PbBi2S4 (Cmcm) | DFT (LDA) (remark: doubtful: it includes the strain energy of another functional's geometry) | energy of formation: -0.48 eV per atom
Cd2SnGeP2Sb2 (C2) | DFT-PBEsol | energy of formation: 0.02 eV per atom